{"compound": "trigonal EuMn2P2", "space_group": "P-3m1, trigonal", "system": "cell parameters taken from EuMn2As2", "method": "GGA-PBEsol", "DOS near E_F (about ±0.2 eV) [states/eV per atom]": 1.025, "spin polarization near E_F [%]": 37.94, "largest on-site spin moment [μ_B]": 6.666}
{"compound": "BaPb2SnTe4", "space_group": "P2/m", "method": "GGA-PBEsol", "volume per atom [Å³/atom]": 35}
{"compound": "Zr2PbAsTe2", "space_group": "P-4m2", "method": "GGA-PBEsol", "DOS near E_F (about ±0.2 eV) [states/eV per atom]": 0.422}
{"compound": "orthorhombic Au2SnGeTe4", "space_group": "Fmm2, orthorhombic", "system": "cell parameters taken from Ag2SnGeTe4", "method": "GGA-PBEsol", "DOS near E_F (about ±0.2 eV) [states/eV per atom]": 0.200}